Simulation summary

[DFT (r2SCAN)] calcium rhodium germanide (Ca2Rh3Ge) (space group R-3m, rhombohedral), (01-12)-oriented surface: specific surface energy = 1.34 J/m2
[DFT (r2SCAN)] GeS2 (space group Fd-3m): r2SCAN Boltzmann-transport lattice thermal conductivity κl along the best-conducting direction at room temperature = 5.08 W/(m·K)
[DFT (r2SCAN)] Er-Os-Ga compound ErOsGa3 (space group Pm-3m, cubic): ωp,mid/ωp,max (principal values) = 1, solar-weighted absorptance of a planar surface = 48 %, visible light transmittance of a film 10 nm thick = 21 %, localised surface plasmon Q factor (−ε1/ε2) for 300 nm light = 0.00, optical reflectivity at a wavelength of 300 nm = 44 %, reflectance difference between polarizations at 300 nm = 0 points
[HSEsol] barium aluminum phosphide (Ba3Al2P4) (space group Pnma, orthorhombic): V/N = 26.5 Å^3/atom
[DFT (r2SCAN)] hafnium nitride (Hf7N8) (space group P-1, triclinic), (212)-oriented surface: E_vac − EF = 2.19 eV
[DD-r2SCANH with spin-orbit coupling] SrSc2Se4 (space group Fd-3m): computed band gap Eg = 2.95 eV
[hybrid DFT (HSE06)] ordered Na0.5Li0.5GaSi2O6 (space group C2, monoclinic): formation energy from the elements = -2.57 eV per atom
[r2SCAN+rVV10] Nd-Fe-Al compound NdFe2Al (space group Pmma, orthorhombic), (001)-oriented surface: specific surface energy = 1.09 J/m2
[r2SCANh] lutetium molybdenum oxide (LuMoO4) (space group P-1, triclinic): computed band gap Eg = 1.76 eV
[DFT (r2SCAN)] La-Cu-Bi compound La4Cu3Bi8 (space group P-42m, tetragonal): bulk modulus B0 = 59 GPa
[r2SCAN with independent particles and HSE06's gap, at long wavelengths] copper(I) dicyanamide (CuC2N3) (space group Cmcm, orthorhombic): long-wavelength birefringence in the independent-particle approximation = 0.898, long-wavelength refractive index (IPA) = 2.02
[DFT (r2SCAN)] LiSbTeO6 (space group R3, rhombohedral): mass density = 5.92 g/cc, E_hull (compound itself excluded from the hull) = 20 meV/atom, atomization energy per atom = 4.02 eV per atom
[DFT (r2SCAN)] UAl (space group Pmma): computed band gap Eg = 0.00 eV
[DFT (r2SCAN)] Cu2HgSiSeS3 (space group Cm, monoclinic): r2SCAN Boltzmann-transport lattice thermal conductivity κl along the best-conducting direction at room temperature = 1.63 W/(m·K)
[DFT (r2SCAN)] Co-Pd compound CoPd (space group Cmcm, orthorhombic): total magnetic moment per atom = 1.20 μ_B/atom [experimental value: CoPd (Fm-3m): saturation moment per atom = 1.16 μB (extrapolated to 0 K and infinite field, magnetic induction)]
[DFT (r2SCAN)] zirconium titanium oxide (Zr6Ti12O) (space group R-3m, rhombohedral): total magnetic moment per atom = 0.00 μ_B/atom
[DFT (r2SCAN)] gadolinium tungsten oxide (Gd6WO12) (space group R-3, rhombohedral): computed Kane energy parameter of the lowest vertical band-to-band transition = 0.02 eV
[r2SCANh] lanthanum molybdenum oxide (LaMoO4) (space group C2/c, monoclinic): formation energy from the elements = -2.89 eV per atom
[DFT (r2SCAN)] SrLaMgRuO6 (space group Pc, monoclinic): bulk modulus B0 = 149 GPa
[r2SCAN+rVV10] tantalum molybdenum oxide (TaMo2O6) (space group P4_2/mnm, tetragonal): mass density = 7.55 g/cc, E_hull (compound itself excluded from the hull) = 58 meV/atom, atomization energy per atom = 6.58 eV per atom, total density of states (TDOS) at EF = 0.05 per eV per atom
[DFT (r2SCAN)] strontium erbium oxide (SrEr2O4) (space group Pnma, orthorhombic): V/N = 14.2 Å^3/atom
[DFT (r2SCAN)] beryllium rhodium oxide (BeRh2O4) (space group Pnma, orthorhombic): mass density = 6.83 g/cc, E_hull (compound itself excluded from the hull) = -19 meV/atom, atomization energy per atom = 5.21 eV per atom
[DFT (PBEsol)] scandium magnesium oxide (Sc3MgO) (space group Pm-3m, cubic): e-ph-limited resistivity at room temperature, minimised over current direction = 24.22 μΩ·cm, electrical resistivity anisotropy ratio (max/min) = 1.00, electron-phonon resistivity at 77 K in the Ziman approximation = 2.18 μΩ·cm, phonon-limited temperature coefficient of resistivity α (300 K) = 0.402 % per K, Drude relaxation time at room temperature = 24.8 fs, DFT-PBEsol intraband plasma frequency = 2.86 eV
[r2SCAN+rVV10] Pu-Bi compound PuBi2 (space group Cmcm, orthorhombic): energy width of the hyperbolic regime = 0.00 eV, chroma = 3, lightness L* = 78, a* = 1, yellowness (b*) = 3, plasma energy (minimum over polarisation directions) = 1.25 eV